{"compound": "tetragonal GeO₄Sn(100)", "space_group": "I-4m2", "system": "7.8 Å film", "method": "r2SCAN", "CBM depth below vacuum [eV]": 4.90}